Simulation summary

GGA-PBEsol predicts that AlSe [Immm] has a cell volume per atom of 20 Å³/atom.

r²SCAN gives Cu2ZnAl2Se5 [Cm] a density of 4.874 g/cc, an average distance from each atom to its closest neighbor of 2.393 Å, a lattice constant a of 20.49 Å, a unit-cell parameter b of 3.942 Å, a lattice parameter c of 5.626 Å and a conventional-cell β of 105.9 degrees.

HSEsol predicts that KRb₃Se₂ [P4̄m2] (on the lattice of Rb3KS2) has a calculated minimum vertical band gap of 2.859 eV.

GGA-PBEsol gives ZrTi2Al2 [P4/mbm] an electronic DOS in a window of about ±0.2 eV centered on the Fermi energy of 1.032 states/eV per atom, a Hill-averaged shear modulus GH of 74.67 GPa, a Young's modulus (Voigt–Reuss–Hill average) of 184.5 GPa, an elastic stiffness constant C11 of 216.8 GPa, an elastic stiffness constant C12 of 65.91 GPa and an elastic stiffness constant C13 of 77.94 GPa.

GGA-PBEsol predicts that NiAuIn2 [P4/mmm] (at 10 GPa) (remark: without LO-TO splitting) has a highest Γ-point phonon frequency of 189 1/cm.

PET-OMAD-S (machine-learned potential) predicts that CdCu₂GeS₂Se₂ [Fmm2] has a lowest zone-center optical phonon frequency (negative if imaginary) of 49.45 1/cm.

HSE06 gives YVO4 [I41/amd] (+4.5% shear strain between [001] and [100]) an average distance from each atom to its closest neighbor of 1.793 Å, a smallest first-neighbour distance of yttrium of 2.293 Å and a maximum distance from Y to its first-shell neighbors of 2.480 Å.

HISS gives Ag₂MnSe₄Zr [Fmm2] (remark: doubtful) an electron band mass of 1.02 m₀.

r²SCAN+D3(BJ)-ATM predicts that Bi₃O₂SbTe₄ [Cm] (on the lattice of Bi3SbO2Se4) (remark: doubtful) has a one-third of the trace of the high-frequency dielectric tensor of 20.75 and a static refractive index n(0) averaged over directions of 4.556.

r²SCAN gives AsBiCs₂LiNa₃ [Pm] a lowest zone-center optical phonon frequency (negative if imaginary) of 26.55 1/cm.

r²SCAN+D3(BJ) gives AgF₂K [P6₃/mmc] (-1.5% biaxial strain in the (11-20) plane) a static εr of 7.

HSE06 gives CsF₆LaPb [P3] a calculated minimum vertical band gap of 6.678 eV.

GGA-PBEsol predicts that BaAuSi [Pmma] has a Hill-averaged shear modulus GH of 25.71 GPa, a Young's modulus (Voigt–Reuss–Hill average) of 67.29 GPa, a ħω_p (directional average) of 3.812 eV, a ⟨ρλ⟩ (orientational average) of 22.19 10⁻¹⁶ Ω m², a Poisson's ratio (Hill) of 0.309 and a longitudinal sound velocity vl (polycrystalline) of 3.480 km/s.

LDA gives S₄Te₃Y₄ [C2/m] (remark: doubtful: it includes the strain energy of another functional's geometry) an E_form of -1.8 eV atom⁻¹.

PET-MAD-S 1.6 (machine-learned potential) predicts that F₆GeScTl [P312] (remark: without LO-TO splitting) has a highest Γ-point phonon frequency of 475 1/cm.

MS1 gives As₃Br₄Cd₄Sb [Cm] a directionally averaged hole effective mass (harmonic mean) of 0.890 m₀.

r²SCAN predicts that L21 Ru₂SnTi has a cell volume per atom of 15 Å³/atom.

HISS predicts that AgZn₂Zr [F4̄3m] has an elastic stiffness constant C44 of 54.89 GPa, a Poisson's ratio (Hill) of 0.360, a longitudinal sound velocity vl (polycrystalline) of 4.424 km/s, a vt (polycrystal) of 2.071 km/s and an elastic-constant Debye temperature TD of 269.9 K.

LDA predicts that RuTi₃ [P4/mmm] has an electronic DOS in a window of about ±0.2 eV centered on the Fermi energy of 1.230 states/eV per atom and a Fermi-surface average of vF of 2.985 10⁵ m/s.

HSE06 gives ScZnRhO4 [Imma] (-0.75% biaxial strain in the (100) plane) a calculated energy gap of 2.7 eV.

r²SCAN gives Bi₂FO₄Tl [C2/m] a calculated minimum vertical band gap of 2.031 eV.

LDA predicts that Pd₂Ti₃W [Cmmm] (at 4.5 GPa) has a cell volume per atom of 15 Å³/atom.

mBEEF gives CMo2 [P-3m1] (-1.5% biaxial strain in the (10-10) plane) an electronic DOS in a window of about ±0.2 eV centered on the Fermi energy of 0.433 states/eV per atom, a Fermi-surface average of vF of 6.828 10⁵ m/s, an energy relative to the unstrained structure of 10.39 meV atom⁻¹ and a mean in-plane stress σ∥ (positive = tensile) of -9.197 GPa.

PET-MAD-S 1.6 (machine-learned potential) predicts that AsLuOZn [P4/nmm] has an elastic stiffness constant C44 of 18.81 GPa, a Poisson's ratio (Hill) of 0.312, a longitudinal sound velocity vl (polycrystalline) of 3.941 km/s, a vt (polycrystal) of 2.061 km/s and an elastic-constant Debye temperature TD of 269.6 K.

SevenNet-l3i5 (machine-learned potential) gives NiZnSn2O6 [R3] a K0 of 148 GPa.

vdW-DF-cx gives AlCu₂Sc₃ [P4/mmm] a calculated energy gap of 0.0 eV.

DD-RSH-CAM predicts that O₆SbScZn₂ [R3] (+1.2% uniaxial strain along [0001]) has a calculated minimum vertical band gap of 5.902 eV.

HLE16 gives CdMgSb₄Si₂ [I4̄] an electron band mass of 0.06 m₀.

GGA-PBEsol predicts that K2NaIrH6 [Fm-3m] (-0.8% biaxial strain in the (110) plane) has a cell volume per atom of 13 Å³/atom.

LDA gives Zn5S4Te [P3m1] (remark: doubtful: the gap is so narrow that the bands may be crossed or inverted) a calculated minimum vertical band gap of 0.033 eV.

rev-vdW-DF2 gives AgBO₂ [C2/m] a calculated minimum vertical band gap of 1.779 eV.

PET-OMat-S (machine-learned potential) predicts that MoNi [P4/nmm] has a lowest zone-center optical phonon frequency (negative if imaginary) of 38.02 1/cm.